With r2SCAN+rVV10, we obtain for CO2 adsorbed on α-cristobalite SiO2(101) with 4.9 single silanols per nm² (coverage 0.61 per nm², intact) an energy cost of deforming the surface to its adsorbed geometry of 0.08 eV, an adsorbate deformation energy of 0.00 eV, an interaction energy between the deformed adsorbate and the deformed surface of -0.40 eV, a dispersion component of the adsorption energy from the nonlocal correlation functional of -0.10 eV, a change in zero-point energy upon adsorption of 0.03 eV and a highest harmonic ν̃ of the adsorbate of 2414 cm-1.